Computed values

Q: What does rev-vdW-DF2 give for La2Pd4As3Te in P-4m2?
A: The D(E) averaged from about 0.4 eV below to about 0.4 eV above E_F is 0.455 states/eV per atom.

Task: estimate the DFT-r2SCAN result for K substituting for La (9-fold site) in La8As5P in I-4 (1 in 16).
Answer: D(E) averaged from about 0.4 eV below to about 0.4 eV above E_F 0.775 states/eV per atom

Q: What does SCAN give for O substituting for N in CaNiCN in P4/nmm (1 in 8)?
A: The D(E) averaged from about 0.4 eV below to about 0.4 eV above E_F is 0.293 states/eV per atom.

Task: estimate the r²SCAN+rVV10 result for Yb3InC in Pm-3m.
Answer: D(E) averaged from about 0.4 eV below to about 0.4 eV above E_F 5.370 states/eV per atom

Q: What does DFT-HSE06 give for a neutral Al vacancy (V_Al) (11-fold site) in RhAl6Ge2 in P31m (54 atoms/cell)?
A: The D(E) averaged from about 0.4 eV below to about 0.4 eV above E_F is 0.187 states/eV per atom.

Q: What does MN15-L give for As substituting for P in MgNiP in P63/mmc (1 in 8)?
A: The D(E) averaged from about 0.4 eV below to about 0.4 eV above E_F is 0.472 states/eV per atom.

Q: What does DFT-HSE06 give for a Ti atom occupying a W lattice site (Ti_W) in HfNb3WC5 in R3m (substituted fraction x = 1/4)?
A: The D(E) averaged from about 0.4 eV below to about 0.4 eV above E_F is 0.233 states/eV per atom.

Q: What does HISS give for a neutral Nb vacancy (V_Nb) (site 1 of 4) in Nb15Ru in Pm-3m (32 atoms/cell)?
A: The D(E) averaged from about 0.4 eV below to about 0.4 eV above E_F is 0.983 states/eV per atom.

Task: estimate the r²SCAN+D3(BJ) result for SnIr2O6 in C2/m.
Answer: D(E) averaged from about 0.4 eV below to about 0.4 eV above E_F 0.551 states/eV per atom

Task: estimate the DFT-HSE06 result for a neutral Pd vacancy (V_Pd) (8-fold site) in Sr3Pd4Bi2Sb2 in P-3m1 (44 atoms/cell).
Answer: D(E) averaged from about 0.4 eV below to about 0.4 eV above E_F 0.315 states/eV per atom

Task: estimate the WC result for CaPdIn in P31m.
Answer: D(E) averaged from about 0.4 eV below to about 0.4 eV above E_F 0.491 states/eV per atom

Task: estimate the SG4 result for Zr3Ti2TaN6 in C2/m.
Answer: D(E) averaged from about 0.4 eV below to about 0.4 eV above E_F 0.395 states/eV per atom

Task: estimate the DFT-HSE06 result for Fe6BSi2 in P-62m.
Answer: D(E) averaged from about 0.4 eV below to about 0.4 eV above E_F 0.251 states/eV per atom, spin polarization near E_F -54.49 % and largest single-site spin moment (m_max) 2.656 μ_B

Q: What does r²SCAN-L give for a neutral Ir vacancy (V_Ir) in TiIrPt2 in P4/mmm (32 atoms/cell)?
A: The D(E) averaged from about 0.4 eV below to about 0.4 eV above E_F is 0.507 states/eV per atom.

Task: estimate the DFT-HSE06 result for a neutral Pt vacancy (V_Pt) in Ir3PtGe4 in Pm (32 atoms/cell).
Answer: D(E) averaged from about 0.4 eV below to about 0.4 eV above E_F 0.280 states/eV per atom

Q: What does AM05 give for a neutral Al-on-Cu antisite defect (Al_Cu) in Ni3CuAl4 in Im-3m (32 atoms/cell)?
A: The D(E) averaged from about 0.4 eV below to about 0.4 eV above E_F is 0.309 states/eV per atom.